Simulation summary

With r2SCAN, we obtain for Rb2CrVF10 in Pmc21, #26 a largest spin moment on one atom of 2.050 μB. Calculations on BeCo2O3 in Imm2, #44 (-3% biaxial (001) strain at constant perpendicular cell length) with AM05 yield a largest spin moment on one atom of 2.033 μB. Calculations on V3WO8 in P1, #1 with HSE03 yield a largest spin moment on one atom of 1.451 μB. With PBEsol, we obtain for NiAs-type manganese monoselenide (+2% (0001) biaxial strain) a largest spin moment on one atom of 3.878 μB, an energy relative to the unstrained cell of 4.277 meV/atom and a mean in-plane stress, positive in tension of 1.964 GPa. Calculations on ScCrFeCoO6 in R3 with HSE06 yield a largest spin moment on one atom of 4.000 μB. With PBE, we obtain for MgCo6Ge6 in P6/mmm a largest spin moment on one atom of 0.000 μB. Calculations on Mn2Ni2Nb2O9 in P-3c1, #165 with r2SCAN yield a largest spin moment on one atom of 4.440 μB. Calculations on CaAg2V2O7 in I4/mmm, #139 with PBE+U yield a largest spin moment on one atom of 0.000 μB. With PBE, we obtain for Mo4GaTe8 in F-43m a largest spin moment on one atom of 0.190 μB. With PBE, we obtain for CdMnO2 in C2/m, #12 a largest spin moment on one atom of 4.360 μB. With r2SCAN, we obtain for CsVMo2O8 in P-3m1 (at 4 GPa) a largest spin moment on one atom of 1.554 μB. Calculations on NaRuO2 in R-3m (-1.5% uniaxial strain along [0001]) with PBE yield a largest spin moment on one atom of 0.837 μB, an energy relative to the unstrained cell of 1.089 meV/atom and a uniaxial stress, positive in tension of -1.758 GPa. Calculations on CrCo2BSb in Cmcm, #63 with PBE yield a largest spin moment on one atom of 2.360 μB. Calculations on MgCoO2 in Pmn21, #31 with PBE+U yield a largest spin moment on one atom of 2.663 μB. With PBE+U, we obtain for Ba2SrCr6O15 in C2, #5 a largest spin moment on one atom of 2.920 μB. Calculations on NaMnF5 in C2/c, #15 with PBE+U yield a largest spin moment on one atom of 2.900 μB. Calculations on V2Rh3Ge in P63/mmc, #194 with PBE yield a largest spin moment on one atom of 0.000 μB. Calculations on AgFeZn2F7 in Imma with r2SCAN yield a largest spin moment on one atom of 3.720 μB. Calculations on Ni4ZnO5 in Immm, #71 with PBE yield a largest spin moment on one atom of 1.557 μB. With PBE+U, we obtain for SrTa4V2O16 in Amm2 a largest spin moment on one atom of 0.000 μB. With PBEsol, we obtain for SrMnSbF in P4/nmm, #129 (uniaxial strain ∥ [001]: +3%) a largest spin moment on one atom of 3.513 μB, an energy relative to the unstrained cell of 2.062 meV/atom and a uniaxial stress, positive in tension of 1.161 GPa. Calculations on CdMnSSe in Cm, #8 (-0.5% (001) biaxial strain) with optB88-vdW yield a largest spin moment on one atom of 4.502 μB, an energy relative to the unstrained cell of 0.289 meV/atom and a mean in-plane stress, positive in tension of -0.297 GPa. Calculations on Li4BiFe3O8 in R-3m, #166 with PBE+U yield a largest spin moment on one atom of 4.250 μB. With r2SCAN, we obtain for Na11Li3Co2O9 in P3, #143 a largest spin moment on one atom of 2.580 μB.